First-principles data

With transition-state theory on optB88-vdW//r2SCAN+rVV10, we obtain for the reaction N-H* + TaCl5 → N-TaCl4* + HCl on amorphous Si3N4 with 4.3 NH2 and 4.3 NH per nm² (1.16 nm² cell, gas at 10 Pa) (remark: not checked against measurements; its edge-sharing tetrahedra may be unusually reactive; one patch of a glass that a learned potential made; the adsorbed by-product has given its proton to another atom; the slab has a lower form) an Arrhenius activation energy for product desorption into the gas phase at 250 °C of 0.70 eV and a 250 °C desorption rate constant of the gaseous product, as log10(k/s⁻¹) of 9.4.

Calculations on the reaction [C4H9O3P]H* + Ru(EtCp)(dmpd) → [C4H9O3P]Ru(EtCp)* + Hdmpd (Ru(EtCp)(dmpd) = (2,4-dimethylpentadienyl)(ethylcyclopentadienyl)ruthenium) at a full inhibitor layer of butylphosphonic acid (bound by BuPO3H2 + OH* → PC4H10O3* + H2O; 3.4 per nm²) on a-SiO2 slab with 4.1 surface OH per nm² (1.45 nm² surface unit cell, gas-phase pressure of 10 Pa) with transition-state theory on r2SCAN+rVV10 (remark: not checked against measurements; one patch of a glass that a learned potential made; the separated products may be too high; the slab has a lower form; with estimated vibrations) yield an Arrhenius activation energy for product desorption into the gas phase at 250 °C of 1.61 eV, a log10(A_des / s⁻¹) for the gaseous product at 250 °C of 14.1 and a 250 °C desorption rate constant of the gaseous product, as log10(k/s⁻¹) of -1.4.